First-principles data

crystal & system & method & remark & minimum bond distance r$_{min}$(Zr–O) [angstrom] & Zr-O bond length (max) [angstrom] & bond length between surface Zr and adsorbate N [angstrom] \\
\hline
hydroxylated monoclinic ZrO2(-111), with 4.5 bridging OH per nm² & surface Zr atom (bonded to 6 O, and to N of the adsorbate; 1.5 Å below the adsorbate-free surface's top heavy atom; one of 2 alike) beside the adsorbed product of the step O-H* + Zr(NMe2)4 → O-Zr(NMe2)3* + HNMe2, coverage 0.75 per nm² & r²SCAN+rVV10 & the product may have lower forms & 2.08 & 2.31 & 2.41 \\